Q: What does DFT-HSE06 give for a sheet of WSSe (2L, θ = 180°, Se atop S) (remark: doubtful)?
A: The VBM depth below vacuum is 6.18 eV.

Task: estimate the DFT-PBE result for Sr₂Pd₄As₂SbP (P4mm, tetragonal) (superlattice, 2/2 stacking).
Answer: density 7.240 g/cm³, average nearest-neighbor distance 2.694 Å, a 4.440 Å, length of lattice vector c 21.03 Å, avg. distance from Sb to its 5 NNs 2.697 Å and avg. distance from P to its 5 NNs 2.480 Å

Task: estimate the PBE+D3(BJ) result for a sheet of zirconium ditelluride (ZrTe₂).
Answer: a 3.891 Å, average nearest-neighbor distance 2.898 Å and z_max − z_min of the atomic positions 3.662 Å

Q: What does rev-vdW-DF2 give for a sheet of ferrous bromide (FeBr₂)?
A: The E_form is -0.58 eV/atom.